| crystal | system | method | remark | log10 of the forward rate constant in s⁻¹ (200 °C) | log10 of the forward rate constant in s⁻¹ (300 °C) | log10 of the forward rate constant in s⁻¹ (400 °C) | log10 of the backward rate constant in s⁻¹ (300 °C, per site at unit coverages) | log10 of the reaction probability per collision from the gas (300 °C) |
|---|---|---|---|---|---|---|---|---|
| reaction chd* → cyclo[CH2CHCHCHCHCH]* + H* on Al-terminated RuAl(100) | chd: 1,3-cyclohexadiene | harmonic transition-state theory on rev-vdW-DF2 | this method missed its lab check on barriers; the program warned about an electronic state | 3.0 | 4.9 | 6.2 | 4.8 | 0.0 |